[r2SCAN+rVV10] amorphous SiO2 with 4.1 OH per nm², Mo(CO)6 adsorbed on a full inhibitor layer of octylphosphonic acid (bound by OctPO3H2 + OH* → PC8H18O3* + H2O; 4.1 per nm²), 1.45 nm² cell (remark: one patch of a glass that a learned potential made; the slab has a lower form): shortest C–H distance between the molecule and an inhibitor (C in the molecule, H in the inhibitor) = 2.58 Å, precursor Mo height above the top non-hydrogen atom of the undisturbed layer = 0.5 Å, net QTAIM (Bader) charge of the adsorbed species = -0.03 e
[r2SCAN+rVV10] bare (110) face of tungsten, dicarbonyl(methylcyclopentadienyl)(nitrosyl)molybdenum adsorbed on a full inhibitor layer of butanethiol (bound by BuSH → C4H9S* + ½ H2; 6.1 per nm²), less one molecule per cell,, 1.48 nm² cell (remark: it binds more strongly between the inhibitors; the reference layer relaxed to a lower form): shortest C–H distance between the molecule and an inhibitor (C in the molecule, H in the inhibitor) = 2.64 Å, precursor Mo height above the top non-hydrogen atom of the undisturbed layer = 1.8 Å, net QTAIM (Bader) charge of the adsorbed species = -0.17 e